DFT results

1. free-standing ZrO$_2$ slab (parent phase: monoclinic P21/c, orientation: (-111), cation layers: 6), with 2 H2O taken up on each face, doped with 1 Al for Zr and 1 interstitial H per 44 Å² cell, dopants in the second cation layer: LDA on r2SCAN+rVV10 geometries (remark: not checked against measurements) energy to incorporate Al from α-Al₂O₃ and H$_2$O while expelling monoclinic ZrO$_2$ 0.760 eV per Al
2. unsupported 6-cation-layer slab model of the rutile (P42/mnm) SnO$_2$ (110) surface, 2×1 cell, bare, doped with 2 Al for Sn and 1 O vacancy per 43 Å² cell, dopants in the second cation layer: PBEsol on r2SCAN+rVV10 geometries (remark: not checked against measurements) solution energy (taking up corundum and giving off rutile SnO2) 1.064 eV per Al, vacuum-level offset of the doped film minus that of the undoped film (dopant-side face relative to the opposite face) 0.06 eV
3. freestanding (100)-oriented HfO$_2$ thin film 6 cation layers thick, cut from the ferroelectric orthorhombic Pca2_1 phase, polar axis c, 1×2 cell, bare, doped with 1 Al for Hf and 1 F for O per 51 Å² cell, dopants in the outermost cation layer: one-shot HSE06 on r2SCAN+rVV10 orbitals and geometries (remark: not checked against measurements) doping energy per Al atom with corundum Al2O3 and HF as reservoirs, forming monoclinic HfO$_2$ and H$_2$O -1.615 eV per Al